DFT results

Within MACE-MPA-0+D3(BJ) (machine-learned potential), P_O (3-fold site) in MgTiO3 (space group No. 12) (substitution level 1/18) is found to have an energy of substitution of 6.78 eV. Ta_Hf in ordered Hf0.5Zr0.5N (space group No. 123) (substitution level 1/8) was studied in PET-OMAD-S (machine-learned potential), where its energy of substitution equals 1.66 eV. In substituting for Zn (site 2 of 3) in Mg2HgZn3S6 (space group P3m1) (1 in 9) was studied in PBEsol, where its energy of substitution equals 1.31 eV. Within PBE, a vanadium atom occupying a manganese lattice site in β-MnO2 (space group No. 136) (substitution level 1/8) (remark: doubtful: it includes the strain energy of another functional's geometry) is found to have an energy of substitution of -2.40 eV. O substituting for N (site 3 of 3) in HfZr3N4 (space group Pmmm) (1 in 16) was studied in PBE, where its energy of substitution equals -1.38 eV. Within PET-OMAD-S (machine-learned potential), Sc_Ta in TaMoS2Se2 (space group No. 156) (substitution level 1/4) (remark: doubtful: it includes the strain energy of another functional's geometry) is found to have an energy of substitution of -0.34 eV. I_Se (site 2 of 7) in ordered WS0.25Se1.75 (space group No. 6) (substitution level 1/14) was studied in PET-OMat-S (machine-learned potential) (remark: doubtful: it includes the strain energy of another functional's geometry), where its energy of substitution equals 1.58 eV. Si_Ga (next to 4 As) in InGaPAs (space group No. 156) (substitution level 1/9) was studied in PBE (remark: doubtful: it includes the strain energy of another functional's geometry), where its energy of substitution equals 1.28 eV. Within PBEsol+D3(BJ), Ge_Ga (site 1 of 3) in ordered In0.5Ga1.5O3 (space group No. 146) (substitution level 1/12) (remark: doubtful: it includes the strain energy of another functional's geometry) is found to have an energy of substitution of 1.99 eV. Br substituting for S in Li2S (space group Immm) (under +3.6% of biaxial strain in the (110) plane, 1 in 8) was studied in PBEsol, where its energy of substitution equals 1.67 eV. Within PBEsol, Sn substituting for Sb in Ga3SbS4 (space group I4/mmm) (1 in 4) (remark: doubtful) is found to have an energy of substitution of -0.53 eV. N_C in NbC (space group No. 139) (doped at 1 in 16, biaxially strained by +1.6% in the (001) plane) was studied in PET-OMAD-S (machine-learned potential), where its energy of substitution equals -1.37 eV. Within PBEsol, Cd_Sn (site 1 of 2) in Ag5HgSn2 (space group No. 6) (substitution level 1/8) is found to have an energy of substitution of -0.27 eV. Within r2SCAN+D3(BJ), Br_S (site 2 of 4) in W3MoS4Te4 (space group No. 6) (substitution level 1/8) is found to have an energy of substitution of 0.90 eV. Within WC, Sn_In in CuAu-ordered In0.5Ga0.5P (space group No. 115) (substitution level 1/8) (remark: doubtful: it includes the strain energy of another functional's geometry) is found to have an energy of substitution of 1.18 eV. V substituting for Al in B2 RuAl (space group Pm-3m) (1 in 16) was studied in PBE (remark: doubtful: it includes the strain energy of another functional's geometry), where its energy of substitution equals -0.03 eV. Co_Cu (site 1 of 2) in CaCu2SnSe4 (space group No. 82) (substitution level 1/8) was studied in MACE-MPA-0 (machine-learned potential), where its energy of substitution equals 0.66 eV. N_S (site 3 of 5) in CdHg5S5Se (space group No. 156) (substitution level 1/15) was studied in PBEsol (remark: doubtful), where its energy of substitution equals 3.37 eV. Bi substituting for S (site 3 of 6) in PdZrWS6 (space group Cm) (1 in 18) was studied in MACE-MPA-0 (machine-learned potential) (remark: doubtful: it includes the strain energy of another functional's geometry), where its energy of substitution equals 0.57 eV. Within PBEsol, Zr_Y in YSb (space group No. 216) (substitution level 1/16) is found to have an energy of substitution of 1.59 eV. Within LDA, I_Se (site 1 of 3) in ordered InSe0.75S0.25 (space group No. 156) (substitution level 1/12) (remark: doubtful: it includes the strain energy of another functional's geometry) is found to have an energy of substitution of 0.70 eV. Sr_Ca in CaPd5 (space group No. 191) (substitution level 1/6) was studied in PBEsol, where its energy of substitution equals 0.00 eV. Sb substituting for Mg in ilmenite-type MgSnO3 (space group R-3) (1 in 8) was studied in r2SCAN, where its energy of substitution equals 7.03 eV. Within MACE-MPA-0 (machine-learned potential), N_S in Cd3S2Se (space group No. 164) (substitution level 1/8) is found to have an energy of substitution of 3.16 eV. P_S in ThSiS (space group No. 139) (substitution level 1/10) was studied in SevenNet-l3i5 (machine-learned potential), where its energy of substitution equals 1.37 eV. Si_As in Mg2AsCl (space group No. 156) ((0001) biaxial strain ε∥ = -1.2% (ordered-cell indexing), 1 of 9 sublattice sites) was studied in PBE+D3 (remark: doubtful: it includes the strain energy of another functional's geometry), where its energy of substitution equals 2.30 eV. Within SevenNet-l3i5 (machine-learned potential), F_O (next to 2 Ti) in Ba3ZrTi2O9 (space group No. 35) (substitution level 1/18) is found to have an energy of substitution of -0.70 eV. Br_S in HfSnSSe3 (space group No. 156) (substitution level 1/4) was studied in r2SCAN+rVV10 (remark: doubtful: it includes the strain energy of another functional's geometry), where its energy of substitution equals -0.05 eV. Ga_Si (10-fold site) in PdCuSi2Ge2 (space group No. 160) (substitution level 1/8) was studied in PBE, where its energy of substitution equals -0.62 eV. Ga_Sn in AuCuSnBi (space group No. 156) (substitution level 1/9) was studied in MACE-MPA-0 (machine-learned potential), where its energy of substitution equals 0.16 eV. Within PBE+D3(BJ), Sb_Te (site 2 of 4) in In3Ga3Se2Te4 (space group No. 8) (substitution level 1/12) is found to have an energy of substitution of 1.23 eV. As substituting for Si (next to 2 Co and 2 Ni) in Co3NiSi8 (space group P-1) (1 in 24) was studied in r2SCAN (remark: doubtful: it includes the strain energy of another functional's geometry), where its energy of substitution equals 0.84 eV.